Within r²SCAN, a Si dangling bond (backed by three O) with added F near the interface of SiO2 on Si(001) under 1.5% biaxial tension (3.6 Å into the a-SiO2 from interface 2) (remark: one site in one model; the site was built around H, so may be tight; a lower structure may be missing; not checked against measurements) is found to have a F binding energy, EF at the top of the Si valence band, reference interstitial F 5.2 Å into amorphous SiO2, positive when bound of 3.75 eV, a fluorine binding energy relative to the interstitial 5.2 Å inside amorphous SiO2, with the Fermi level at the middle of the Si band gap (positive if bound) of 3.50 eV and an E_bind(F) referenced to F interstitial 5.2 Å deep in a-SiO2, EF = EC of Si, positive for binding of 3.25 eV.